Simulation summary

La1 Mn1 Rh2 Y1 (Pmmm), superlattice, 1/1 stacking by r2SCAN -> electronic DOS in a window of about ±0.4 eV centered on the Fermi energy 0.670 states/eV per atom, degree of spin polarisation around E$_{F}$ -16.58 %, largest atomic spin magnetic moment 4.027 μ_B
Al1 In1 K2 Sb2 (Cm), superlattice, 1/1 stacking by PET-OMAD-S (machine-learned potential) -> formation enthalpy -0.33 eV per atom